crystal & symmetry & system & theory & remark & result \\
\hline
zircon-type HfSiO4 & - & complex formed by a F atom occupying an O lattice site and a F atom occupying an O lattice site (F_O–F_O), charge +1, spin 1/2, about C2 symmetry, nucleus: Hf with 8 O at 2.11 to 2.27 Å, 3.66 Å from the atom with the most spin, mean of 2 alike & hybrid DFT (HSE06) & this charge is never the stable one; the isotropic part lacks core polarization & principal ¹⁷⁷Hf hyperfine value (smallest in size) 6.72 MHz; principal ¹⁷⁷Hf hyperfine value (middle in size) 6.75 MHz; principal ¹⁷⁷Hf hyperfine value (largest in size) 8.29 MHz \\
reaction of Si(OSiH3)2(SiH3)-H with water, assisted by H3PO4, in aqueous solution that breaks the Si-H bond (a cluster representing silicon's native oxide) & - & 3 further explicit waters, etchant at 1 mol/L, associative path & PBE0-D3(BJ)/SMD//B3LYP-D4 & this method missed its lab check & Gibbs energy barrier at 25 °C (largest rise from the reactants or any minimum reached first) 91.6 kJ/mol; log10 of the Eyring rate per bond in s⁻¹ (25 °C, 1 mol/L of etchant) -3.2 \\
amorphous In-Zn-O with In:Zn = 1:5 & - & O atom (of a hydroxyl; neighbours Zn at 2.02 Å (which has 4 O), Zn at 2.04 Å (4 O), Zn at 2.20 Å (5 O); H at 0.972 Å; 0.97 Å from the defect) at interstitial H (charge +1; as a hydroxyl; nearest metals Zn at 2.4 Å, Zn at 2.4 Å, Zn at 2.6 Å, Zn at 2.7 Å and Zn at 2.7 Å), 1 eV broadening, energy scale calibrated to ZnO's measured peak & r2SCAN with half a core hole & such values missed their lab check; a learned potential made the glass & onset of the O K-edge absorption (where the cross-section reaches 0.25 Mb) 534.09 eV; centroid of the O K-edge absorption (over 528 to 548 eV) 539.83 eV; peak energy of the O K-edge absorption (the only peak) 538.2 eV \\
m-HfO2 & - & Ni interstitial (Ni_i), net spin 0 μB at charge 0 and 1 μB at charge -1 & hybrid DFT (HSE06) & one charge is never the lowest (negative U); from an extrapolated curve; such values missed their lab check & relaxation energy (charge -1, from the geometry of charge 0) 0.84 eV; Huang Rhys factor (charge -1, from the geometry of charge 0) 22 \\
gas-phase reaction Pt(CH3O)Cl(CO)2 + CH3OH → Pt(CH3O)2(CO)2 + HCl & - & - & ωB97M-V//ωB97X-D3(BJ) & - & Eckart tunneling factor at the highest transition state (100 °C) 1; Eckart tunneling factor at the highest transition state (200 °C) 1; Eckart tunneling factor at the highest transition state (300 °C) 1; Eckart tunneling factor at the highest transition state (400 °C) 1 \\
amorphous In-Ga-Zn-O (In:Ga:Zn = 2:3:1) & - & O atom (bonded to 4 In; 3.06 Å from the defect) at an O vacancy holding one H (charge +1; as H on metal; the missing O was bonded to 1 In, 2 Ga and 1 Zn; nearest metals Ga at 1.8 Å, Zn at 2.2 Å, In at 2.4 Å, Ga at 3.1 Å and Zn at 3.5 Å) & HSE06 on r2SCAN geometries & such values missed their lab check; a learned potential made the glass; includes a lasting rearrangement of the glass & quadrupole coupling C_Q of ¹⁷O 1.17 MHz \\
Mo_Rh at the RhAl(110)/α-quartz SiO2(0001) coincidence interface with O-terminated SiO2 & - & one solute atom per 1.25 nm², matched at 10:6 surface cells, rotated by 0°, SiO2 strained by 0.9% and -1.1% & DFT (r2SCAN) & not checked against measurements; an idealized interface, with no sites tried inside the SiO2; the partner has distorted; the conductor would break within itself first; the fracture surfaces are metastable; the bare oxygen-rich face may have a lower form & free-surface segregation energy from a substitutional site in bulk RhAl (negative if bound) (solute on the RhAl fracture surface) -1.29 eV \\
reaction Ru(Me-amd)2(CO)2* → Ru(CH3NC(CH3)NCH2)(Me-amd)(CO)2* + H* on Ru(0001) precovered with 12.6 Si per nm² & - & 1.59 nm² cell, Me-amd: N,N'-dimethylacetamidinate & harmonic transition-state theory on rev-vdW-DF2 & this method missed its lab check on clean surfaces' barriers; the surface itself rearranges; an adsorbed state may be short-lived; the layer has a lower arrangement that the search missed; the search may have missed a lower arrangement of the layer & log10 of the forward rate constant in s⁻¹ (200 °C) 7.2; log10 of the forward rate constant in s⁻¹ (300 °C) 8.0; log10 of the forward rate constant in s⁻¹ (400 °C) 8.6 \\
interstitial H in amorphous InGaZnO4 (cooled at 270 K/ps) & - & mean over samples & HSE06 + transition-state theory with r2SCAN prefactors & a learned potential made the glass; the activation energy is too high, to judge by measurements & log10 of the defect's diffusivity in cm²/s (at 100 °C, Fermi level at the conduction band minimum, with trapping at charge -1) -18.7 \\
α-Al2O3 & - & complex formed by a Ge atom occupying an Al lattice site and a Si atom occupying an Al lattice site (Ge_Al–Si_Al), charge +1, spin 1/2, about C1 symmetry, nucleus: Al with 6 O at 1.84 to 2.00 Å, 3.43 Å from the atom with the most spin & hybrid DFT (HSE06) & this charge is never the stable one & quadrupole coupling eQVzz/h of ²⁷Al -3.43 MHz; field-gradient asymmetry η 0.77; net spin on the atom (in its Voronoi cell) 0.003 electrons; net s spin on the atom (in its PAW sphere) 0.001 electrons; net p spin on the atom (in its PAW sphere) 0.001 electrons; net d spin on the atom (in its PAW sphere) 0.001 electrons \\
monoclinic ZrO2 & P21/c & F migration by the vacancy mechanism, path: the lowest for long-range travel within one plane, on O's site, paired with a vacancy of O, charge +1 & DFT (r2SCAN) & a rival form or path lies close; not checked against measurements & migration volume (positive if pressure raises the barrier) -0.7 Å³; slope of the migration barrier with tensile biaxial strain in the (001) plane 8 meV/%; slope of the migration barrier with tensile strain under uniaxial stress along [100] -10 meV/% \\
adsorbed CHOH on the Al/Cu-terminated (001) facet of the η2 phase of CuAl (lattice parameters a > c > b) & - & - & optB88-vdW//rev-vdW-DF2 & the same calculation in rev-vdW-DF2 missed its lab check & formation energy (against CH4(g), H2O(g) and H2(g)) 1.22 eV \\